DFT results

PBEsol predicts that rhombohedral Sc₃C (space group R3̄c, #167) has a mean density of states in a window of roughly ±0.2 eV centred on EF of 1.374 states/eV per atom, a shear modulus (VRH average) of 43.78 GPa, a modulus of elasticity (Hill average) of 112.0 GPa, a C11 of 146.3 GPa, a C12 of 55.06 GPa and a C13 of 44.98 GPa.
HSE06 gives orthorhombic PtNb₄ (space group Fmmm, #69) a mean density of states in a window of roughly ±0.2 eV centred on EF of 0.884 states/eV per atom.